First-principles data

According to DFT-r2SCAN, As2 Eu1 Mg2 (No. 164) (-1.5% biaxial strain parallel to (0001), zero out-of-plane strain) has a magnetic moment per atom of 1.4 μB per atom.